Computed values

At the HSE06 on r2SCAN geometries level, a Ga atom (bonded to 4 O at 1.83 to 1.87 Å) (the lower in coupling of 2 such) in a-InGaZnO<sub>4</sub> at a low density of 4.75 g/cm³ (melt-quench model no. 5, without defects) (remark: such values missed their lab check; a learned potential made the glass) shows a ⁷¹Ga quadrupolar coupling constant C_Q of -10.5 MHz. According to DFT-r2SCAN, a Ga atom (bonded to 5 O; 3.84 Å from the defect) at an O vacancy holding one H (charge -1; as H on metal; the missing O was bonded to 1 In, 1 Ga and 2 Zn; nearest metals Zn at 1.4 Å, Ga at 1.6 Å, Zn at 2.3 Å, In at 2.4 Å and Ga at 3.4 Å) in amorphous InGaZnO_x (In/Ga/Zn molar ratio 1/3/2) (remark: such values missed their lab check; a learned potential made the glass; it may ionize in a larger cell; metals trap two of the electrons, and in HSE06 such forms are almost never as stable as charge +1) has a ⁷¹Ga quadrupolar coupling constant C_Q of 14.2 MHz and a quadrupolar asymmetry parameter η<sub>Q</sub> of 0.48. At the DFT-r2SCAN level, a Ga atom (bonded to 4 O; 1.87 Å from the defect) at an O vacancy (charge +2; the missing O was bonded to 1 In and 2 Ga; nearest metals Ga at 1.9 Å, In at 2.5 Å, Ga at 2.7 Å, In at 3.4 Å and Ga at 3.5 Å) in amorphous indium gallium oxide with an atomic In:Ga ratio of 1:1 (remark: such values missed their lab check; a learned potential made the glass; includes a lasting rearrangement of the glass) shows a ⁷¹Ga quadrupolar coupling constant C_Q of 16.0 MHz and a quadrupolar asymmetry parameter η<sub>Q</sub> of 0.86. At the LAK on r2SCAN geometries level, a Ga atom (bonded to 4 O; 3.27 Å from the defect) at interstitial H (charge -1; as a hydroxyl; nearest metals Ga at 2.2 Å, Ga at 2.7 Å, Ga at 3.0 Å, Ga at 3.2 Å and Ga at 3.3 Å) in amorphous Ga<sub>2</sub>O<sub>3</sub> (remark: such values missed their lab check; a learned potential made the glass; metals trap two of the electrons, and in HSE06 such forms are almost never as stable as charge +1; includes a lasting rearrangement of the glass) shows a ⁷¹Ga quadrupolar coupling constant C_Q of -16.6 MHz.